[r2SCAN with HSE06 band edges] rubidium lutetium oxide RbLuO₂ (R-3m, rhombohedral), Zr_Lu, in the growth environment that most promotes this defect (remark: further charges may be stable): formation energy with Fermi level at valence band top (charge +1) = -3.21 eV, formation energy with Fermi level at valence band top (charge 0) = 1.17 eV
[r2SCAN+rVV10 with HSE06 band edges] magnesium beryllium telluride MgBe₂Te₃ (Cc, monoclinic), Ni_Mg, in the growth environment that most promotes this defect: formation energy with Fermi level at valence band top (charge +2) = 0.85 eV, formation energy with Fermi level at valence band top (charge 0) = 0.60 eV, formation energy with Fermi level at valence band top (charge -1) = 2.07 eV, formation energy with Fermi level at valence band top (charge -2) = 4.95 eV